First-principles data

amorphous InGaZnO4 (cooled at 270 K/ps), Zn atom (bonded to 3 O and 1 H; to 4 O without the defect; 1.77 Å from the defect) at an O vacancy holding two H (charge +2; as one H on metal and a hydroxyl; the missing O was bonded to 2 Ga and 1 Zn; nearest metals Ga at 1.8 Å, Zn at 1.9 Å, Ga at 2.4 Å, In at 2.8 Å and Zn at 3.6 Å)
functional: HSE06 on r2SCAN geometries
remark: such values missed their lab check; a learned potential made the glass; includes a lasting rearrangement of the glass
electric quadrupole interaction constant C_Q(⁶⁷Zn): -26.4 MHz